According to DFT (r2SCAN), Sr2Pt4In3Bi (space group P-4m2) has a width of hyperbolic range of 0.00 eV and a mean interband ε2 from 800 to 2500 nm of 45.
At the DFT (r2SCAN) level, ErIrGa (space group Pnma) shows a width of hyperbolic range of 0.00 eV and a mean interband ε2 from 800 to 2500 nm of 40.
At the DFT (r2SCAN) level, intermetallic SrCaPd4In2 (space group #187) shows a width of hyperbolic range of 0.00 eV and a mean interband ε2 from 800 to 2500 nm of 16.
According to DFT (r2SCAN), Hf4InSiC2 (space group P-6m2) has a width of hyperbolic range of 0.00 eV and a mean interband ε2 from 800 to 2500 nm of 29.